{"compound": "Ni₄AgSe₈", "space_group": "F4̄3m, #216", "system": "ε_[111] = +2.4%, uniaxial", "method": "DFT-HSE06", "calculated bandgap [eV]": 0.00}